Ba2HgSb2 (Cmc21), (100) surface, 7.3 Å film | HSE06 | conduction band minimum below the vacuum level: 2.88 eV
NbS2Br2 (C2/m), sheet, 1 layer | HSE06+D3 | conduction band minimum below the vacuum level: 3.60 eV